Computed values

| Compound | Space group | Functional | Result |
|---|---|---|---|
| VTiBa2O6 | #139 | r²SCAN+U | bulk over shear modulus 1.46; longitudinal sound speed 7.14 km/s; transverse sound speed 4.27 km/s; mean sound speed 4.73 km/s; Debye temperature 605 K; minimum lattice thermal conductivity 1.6 W/(m K) |
| Zr3HfN | #8 | DFT (r2SCAN) | plasma frequency 1.43 eV; rms Fermi velocity 2.11 ×10⁵ m/s; resistivity times mean free path 56.7 ×10⁻¹⁶ Ω m²; lowest plasma frequency 1.13 eV; highest plasma frequency 1.83 eV; resistivity times mean free path along best axis 37.3 ×10⁻¹⁶ Ω m² |
| TlCs3Se3 | #12 | r²SCAN+rVV10 | nearest neighbours (Tl–Se) 2.61 Å; nearest neighbours (Cs–Se) 3.45 Å |
| TlYCo2Cl8 | R-3 | hybrid DFT (HSE06) | computed least direct gap 4.35 eV; computed band gap with spin-orbit coupling 4.31 eV |
| RhLaKO3 | #12 | hybrid DFT (HSE06) | sizes of the largest moments within atomic spheres (Rh) 0.59 μB; sizes of the largest moments within atomic spheres (O) 0.27 μB |
| ZrBa2Se4 | #139 | r²SCAN with spin–orbit coupling | r2SCAN gap with the coupling 0.55 eV |
| Co17Sm2H3 | #166 | DFT (r2SCAN) | resistivity times mean free path along worst axis 21.6 ×10⁻¹⁶ Ω m²; spin polarisation of current 79 % |
| C7H13BCl3NTi | #4 | r²SCAN+rVV10 shifted to the HSE06 gap | refractive index at long wavelengths 1.77; electronic permittivity 3.14; refractive index at 589 nm 1.83; birefringence at long wavelengths 0.048; birefringence at 589 nm 0.069; Abbe number 15 |